First-principles data

At the r²SCAN with HSE06 band edges level, Ce substituting for Li in monoclinic Li$_3$BN$_2$ (4e Wyckoff site, (x, y, z) = (0.25, 0.52, 0.5)) (remark: further charges may be stable) shows a ZPL energy for hole capture by the +1 charge state of 3.17 eV, a relaxation energy E$_{rel}$ (hole capture, initial charge +1) of 0.82 eV, an average phonon energy ⟨ħω⟩ for hole trapping at a defect of charge +1 of 62 meV, a lower-bound Huang-Rhys factor for capture of a hole by the defect with charge +1 of 13.3, a classical activation barrier to radiationless hole capture at a centre of charge +1 of 1.67 eV and a luminescence band maximum for radiative capture of a hole by the defect with charge +1 of 2.35 eV.